First-principles data

Crystal & Symmetry & System & Functional & Remark & Result \\
\hline
BaBe4O5 & Fmm2 & temperature: 300 & Boltzmann equation in PET-MAD, on a structure that the potential relaxed and DFT didn't & - & ratio of coherences' conductivity κ$_C$ to total lattice thermal conductivity at 300 K (Boltzmann equation, machine-learned force field) 3 %; 4ph share of the total scattering rate of heat-carrying phonons at 300 K (phonon BTE with an ML potential) 5 %; phonon MFP at 50% of cumulative κ$_L$ at 300 K from the Boltzmann transport equation with an MLIP 11.2 nm \\
cubic NbTaBa$_2$O$_6$ & Fm$\bar{3}$m & - & r2SCAN & the magnetic order is undecided & site magnetic moment (max.) 0.17 μ_B; magnetic polarization J 0.00 T; magnitude of the spin polarization at the Fermi level 0.0 %; min(E$_{non}$-FM) − E$_{FM}$ -1 meV per magnetic atom \\
hexagonal BeMgSi & P6$_3$/mmc & - & r2SCAN & - & cell volume per atom 15.5 Å^3/atom \\
rhombohedral Ba$_2$NI & R3m & - & r²SCAN+rVV10 & - & calculated density 5.57 g cm⁻³; decomposition energy ΔE$_d$ (compound minus competing phases) -27 meV atom⁻¹; atomisation energy per atom 3.99 eV per atom \\